Computed values

Formula & Space group & Method & Shear modulus (Hill average) [GPa] & Young's modulus (Hill average) [GPa] & Poisson's ratio (Hill average) & Longitudinal speed of sound in a polycrystal [km/s] & Transverse speed of sound in a polycrystal [km/s] & Elastic Debye temperature [K] \\
\hline
NbNi$_5$ & Cmmm & MACE-MPA-0 (machine-learned potential) & 95.58 & 249.1 & 0.303 & 6.156 & 3.273 & 475.8 \\